Calculated properties

| Compound | Space group | Case | Method | Remark | Interstitial Ar–vacancy binding energy without zero-point correction (positive = attractive) [eV] | ZPE-corrected binding energy of interstitial argon to the vacancy (positive for attraction) [eV] |
|---|---|---|---|---|---|---|
| RuO2 | P42/mnm | Ar at a vacancy trap on the O sublattice, 3 Ru and 9 O around the argon atom | DFT-r2SCAN | not checked against measurements; run without spin, though r2SCAN would give the crystal moments; the small cell strains the interstitial, raising its energy | 5.64 | 5.64 |